Calculated properties

At the PBE level, InGaScAlO6 (space group R3) (+3% uniaxial strain along [0001]) shows a mean lateral strain ε_lat of -0.667 %.